DFT results

RPBE//r²SCAN+rVV10 run on 4H-SiC(000-1) with one H on each top C atom, after adsorbing 2.0 O per nm², removal of one surface atom as SiO(g), 0.98 nm² cell (remark: not checked against measurements; a rebuilt layer, which a real surface needn't reach; an upper bound; on the hexagonally stacked one of this polytype's two terraces) finished: ΔE_removal at the most favorable site found, with any ligands drawn from the surface = 3.44 eV
HSE06//r²SCAN+rVV10 run on diamond(100) slab with Cl surface coverage of 7.9 atoms per square nanometre, built from the bare (2×1) surface with symmetric dimers, removal of one surface atom as CCl4(g), 1.01 nm² cell (remark: not checked against measurements; an upper bound; r2SCAN+rVV10's magnetism here may be an artefact) finished: ΔE_removal at the most favorable site found, with any ligands drawn from the surface = 9.30 eV